Simulation summary

DFT (LDA) predicts that ordered Mg₀.₅Zn₀.₅SiN₂ in P2₁ (-4.5% uniaxial strain along [001], other dimensions held) (remark: doubtful) has a harmonic average of the effective mass of holes over crystal directions of 1.353 mₑ. DFT (r2SCAN) predicts that CaK₂O₄Si in I4̄2m has a harmonic average of the effective mass of holes over crystal directions of 2.704 mₑ. DFT-PBEsol gives ordered Ga₀.₅Al₀.₅Sb in R3m (remark: doubtful: the gap is so narrow that the bands may be inverted) a harmonic average of the effective mass of holes over crystal directions of 0.280 mₑ. optB88-vdW predicts that ordered W₀.₅Mo₀.₅O₂ in P6̄m2 has a harmonic average of the effective mass of holes over crystal directions of 0.497 mₑ, a shear modulus (VRH average) of 64.34 GPa, an isotropic Young's modulus in the Voigt–Reuss–Hill (VRH) scheme of 163.8 GPa, a second-order elastic constant C11 of 498.0 GPa and a second-order elastic constant C12 of 178.1 GPa.